DFT-PBEsol run on CHf4N2 (space group #119), Cl atom occupying a N lattice site (Cl_N) (site 1 of 2), substituted fraction x = 1/10 finished: electronic DOS in a window of about ±0.4 eV centered on the Fermi energy = 0.465 states/eV per atom
SOGGA run on Ag2LaY(110) surface (space group #225), film thickness 5.2 Å finished: electronic DOS in a window of about ±0.2 eV centered on the Fermi energy = 1.457 states/eV per atom
HSE12 run on GaMg2Rh (space group #194), Al atom occupying a Ga lattice site (Al_Ga), substituted fraction x = 1/8 finished: electronic DOS in a window of about ±0.4 eV centered on the Fermi energy = 0.427 states/eV per atom
DFT (r2SCAN) run on GdIS, Bi atom occupying a S lattice site (Bi_S) in a sheet, substituted fraction x = 1/12 (remark: doubtful) finished: VBM depth below vacuum = 5.89 eV
r2SCAN+D3(BJ) run on In5P3Sb2 (space group C2) finished: average electron effective mass = 0.04 m₀
r2SCAN+SOC run on SrZn3(100) surface (space group #59), film thickness 10.7 Å finished: surface formation energy = 0.86 J/m²
TASK run on Bi3InSe6 (space group #11), Cd atom occupying a Bi lattice site (Cd_Bi) (site 1 of 3), with 16.7% cadmium (remark: doubtful) finished: net spin magnetic moment per cell = 0.397 μB, maximum spin magnetic moment on a single atom = 0.108 μB
DFT (LDA) run on La2Fe2Al2C (space group C2/m) finished: electronic DOS in a window of about ±0.2 eV centered on the Fermi energy = 0.703 states/eV per atom